compound, system, method, remark, number of broken back bonds in the cell
"Ag(111) slab, initially bare, with O surface coverage of 20.8 atoms per square nanometre", 0.86 nm² cell, r²SCAN+rVV10, "a rebuilt layer, which a real surface needn't reach; the slab may be too thin", 55
"AlN(10-10), with one OH on each top Al and one H on each top N, after replacing 2.2 OH per nm² by Br", 0.93 nm² cell, r²SCAN+rVV10, the starting surface has a lower form, 0
initially clean β-Si3N4(10-10) with 13.6 H/nm² adsorbed, 1.32 nm² cell, r²SCAN+rVV10, "a rebuilt layer, which a real surface needn't reach", 6
"Rh(100) slab, initially bare, with Cl surface coverage of 3.5 atoms per square nanometre", 1.15 nm² cell, r²SCAN+rVV10, its electronic state is in doubt, 0
"reconstructed alpha-cristobalite SiO2(101) slab with NH2, 2.5 HF per nm² adsorbed", 1.63 nm² cell, r²SCAN+rVV10, "the surface is metastable, as it has a lower form", 0
"initially bare hexagonal La2O3(0001), after adsorbing 5.8 HCl per nm²", 1.20 nm² cell, r²SCAN+rVV10, "a rebuilt layer, which a real surface needn't reach", 9
"initially bare amorphous Al2O3, after replacing 5.4 O per nm² by 2 Br each", 1.11 nm² cell, r²SCAN+rVV10, "a rebuilt layer, which a real surface needn't reach; one patch of a glass that a learned potential made; the slab may be too thin", 12
"Ge(100)-(2×1), with one H on each dimer atom, after adsorbing 1.6 HCl per nm²", 1.28 nm² cell, r²SCAN+rVV10, "a rebuilt layer, which a real surface needn't reach", 2
"initially bare Ir(111), after adsorbing 15.7 O per nm²", 0.76 nm² cell, r²SCAN+rVV10, "a rebuilt layer, which a real surface needn't reach", 13
"hydroxylated monoclinic ZrO2(001), with 7.5 bridging OH per nm², after replacing 3.7 OH per nm² by Cl", 1.07 nm² cell, r²SCAN+rVV10, -, 0